DFT results

According to GW (G0W0@r2SCAN), B-Nb2O5 has a calculated E_g of 4.17 eV. When Nb2O5 (phase not stated) is measured, the band gap is 3.4 eV (n-type). According to r2SCAN, full-Heusler Co2CrIn has a per-atom electron population of the occupied In(5p) states of 2.7 and an E_F-referenced center of mass of the occupied In 5p partial DOS of -3.30 eV. At the r2SCAN level, LaNi2Zn4 (space group P42/mnm) shows a per-atom electron population of the occupied La(5d) states of 2.8, an E_F-referenced center of mass of the occupied La 5d partial DOS of -2.73 eV, a per-atom electron population of the occupied La(4f) states of 0.3, an E_F-referenced center of mass of the occupied La 4f partial DOS of -1.68 eV, a per-atom electron population of the occupied Ni(3d) states of 9.0 and an E_F-referenced center of mass of the occupied Ni 3d partial DOS of -1.78 eV. According to r2SCAN, Ti2Ni2In (space group P4/mbm) has a free-carrier plasma frequency of 3.46 eV, an rms band velocity at the Fermi level of 3.55 ×10⁵ m/s, a λ × ρ_0 of 15.6 ×10⁻¹⁶ Ω m², a smallest principal plasma frequency of 2.06 eV, a maximum plasma frequency of 5.24 eV and a ρλ along the most favorable axis of 7.30 ×10⁻¹⁶ Ω m². At the r2SCAN level, the 57Fe Mössbauer spectrum of Ti4MoFe3 (space group P4/mmm) shows a ⟨δ⟩ relative to α-Fe of -0.25 mm/s. According to r2SCAN+U, Co2(OH)3Br (space group C2/m) has a K/G of 2.42, a speed of sound (longitudinal) of 4.90 km s⁻¹, a sound velocity v_T (shear mode) of 2.53 km s⁻¹, a mean sound velocity v_m of 2.83 km s⁻¹, a Debye temperature θ_D of 373 K and a minimum lattice thermal conductivity κ_min of 1.1 W/m-K. At the r2SCAN level, KInCr2O8 (space group R-3) shows an electron band mass of 3.00 m_e. At the r2SCAN+rVV10 level, La8As3Se4S (space group R-3m) shows a real permittivity ε′ at 633 nm of 3.2 and an imaginary part of the dielectric constant at a wavelength of 633 nm of 1.4.